Within HISS, oxygen vacancy with incorporated sulfur near the interface of amorphous SiO2 on amorphous InGaZnO4, model 2 (1.7 angstroms inside the SiO2 (amorphous) from interface 1) (remark: one site in one model; shallow levels aren't counted) is found to have an energetically favored charge state with the Fermi level at the top of the valence band of amorphous InGaZnO4 of 2 e and a stable charge q with the Fermi energy at the amorphous InGaZnO4 conduction-band edge of 0.00 e.
an O vacancy near the interface of amorphous Al2O3 on amorphous InGaZnO4 (1.6 Å into the amorphous InGaZnO4 from interface 2) was studied in HISS (remark: one site in one model; shallow levels aren't counted; includes a wider rearrangement of the stack; a lower structure may be missing), where its energetically favored charge state with the Fermi level at the top of the valence band of amorphous InGaZnO4 equals 2 e and its stable charge q with the Fermi energy at the amorphous InGaZnO4 conduction-band edge equals 0.00 e.